DFT results

AM05 gives HfTiGe2 (010) (space group #38) (7.6 Å thin film) a computed bandgap energy of 0.0 eV.